Simulation summary

formula; symmetry; system; functional; remark; substitution energy [eV]
C40 chromium disilicide; -; cadmium substitutional on silicon, 1 in 18; AM05; doubtful: it includes the strain energy of another functional's geometry; 3.29
ilmenite-type magnesium metasilicate; -; manganese substitutional on silicon, 1 in 8; r2SCAN+rVV10; -; 2.57
L11 PtCu; No. 166; gallium substitutional on copper, 1 in 16; r2SCAN; -; -0.91
hexagonal Pd5AuIn3; No. 193; lithium substitutional on palladium (14-fold site), 1 in 20; PBEsol; -; -0.15
hexagonal Y2NiGe3; No. 191; iron substitutional on nickel, 1 in 4; PBEsol; -; 1.13
orthorhombic magnesium tetraboride; No. 62; bromine substitutional on boron (5-fold site), 1 in 32; LDA; -; 4.96
A15 V3Pd; -; zinc substitutional on vanadium, 1 in 24; PBEsol; -; 0.03
hexagonal HfZr5N6; No. 187; scandium substitutional on zirconium (site 1 of 3), 1 in 20; PET-OMAD-S (machine-learned potential); -; -0.02
V3Te; Pm-3n; Ta substituting for V, 1 in 24; PBEsol; -; 0.59
Ti2MoGe6; C222; Hf substituting for Ti, 1 in 8; r2SCAN; -; 0.08
trigonal Zr3TiSb2As2; No. 156; hafnium substitutional on zirconium (site 2 of 3), 1 in 12; MS-PBEl; -; 0.43
monoclinic Li2PbSnS2Se2; No. 5; phosphorus substitutional on sulfur, 1 in 8; SevenNet-0 (machine-learned potential); -; 1.55
trigonal WCoGe; No. 157; tin substitutional on germanium (9-fold site), 1 in 9; optB88-vdW; doubtful: it includes the strain energy of another functional's geometry; 1.19
tetragonal Y2IrPd3Ga4; No. 115; silicon substitutional on gallium (site 2 of 3), 1 in 12; r2SCAN; -; -0.06
hcp Ag; P63/mmc; Pb substituting for Ag, 1 in 36; MACE-MPA-0 (machine-learned potential); -; 0.34
tetragonal dimagnesium titanate; No. 91; tellurium substitutional on titanium, 1 in 4; PBEsol; doubtful: two programs disagree under PBEsol; 7.15
cubic RuCoGaGe; No. 216; silicon substitutional on gallium, 1 in 8; SevenNet-l3i5 (machine-learned potential); -; -0.42
orthorhombic silicon(IV) oxide; No. 40; sulfur substitutional on oxygen (site 1 of 3), 1 in 32; optB88-vdW; doubtful: it includes the strain energy of another functional's geometry; 3.37
TiTaMoAl; P4mm; Hf substituting for Ta, 1 in 8; r2SCAN+SOC; doubtful: it includes the strain energy of another functional's geometry; -0.02
tetragonal ordered Ba0.5Sr0.25Ca0.25; No. 99; cesium substitutional on barium (next to 8 Ba, 4 Ca and 2 Sr), 1 in 16; PBEsol; -; 0.67
Ti4TaRu; C2/m; Hf substituting for Ti (next to 1 Ru), 1 in 24; rev-vdW-DF2; doubtful: it includes the strain energy of another functional's geometry; 0.28
orthorhombic TiWPt2Al4; No. 25; lead substitutional on aluminum (site 2 of 4), 1 in 16; r2SCAN+SOC; doubtful: it includes the strain energy of another functional's geometry; 2.72
hexagonal molybdenum(IV) telluride; -; lithium substitutional on molybdenum, 1 in 8; PBEsol; doubtful: it includes the strain energy of another functional's geometry; 1.75
tetragonal copper monoxide; No. 131; bromine substitutional on oxygen, 1 in 16; r2SCAN; doubtful: a missing or small moment may come from starting with too little spin, or none; 2.79
monoclinic CsZnAs; No. 12; phosphorus substitutional on arsenic, 1 in 12; SG4; doubtful: it includes the strain energy of another functional's geometry; 0.08
cubic lanthanum zirconium oxide; No. 227; germanium substitutional on oxygen (next to 4 La), 1 in 28; HSE06; -; 11.47
trigonal ordered CdS0.5Te0.5; No. 156; antimony substitutional on sulfur (site 2 of 3), 1 in 9; r2SCAN+D4; doubtful: it includes the strain energy of another functional's geometry; 2.27
A15 Mo3Al; -; bismuth substitutional on molybdenum, 1 in 24; AM05; doubtful: it includes the strain energy of another functional's geometry; 3.82
monoclinic Pb4SnS4Se; No. 5; aluminum substitutional on tin, 1 in 5; PET-OMAD-S (machine-learned potential); -; -0.68
monoclinic La4CuO7; No. 12; hafnium substitutional on lanthanum (8-fold site), 1 in 12; PBEsol; doubtful: two programs disagree under PBEsol; 0.12
monoclinic Cr5S8; No. 12; phosphorus substitutional on sulfur (site 2 of 3), 1 in 16; r2SCAN+rVV10; "not the ground state; doubtful: it includes the strain energy of another functional's geometry"; 1.95
cubic Sc4Ru7Ge6; No. 229; manganese substitutional on ruthenium (6-fold site), 1 in 14; PBEsol; -; 0.73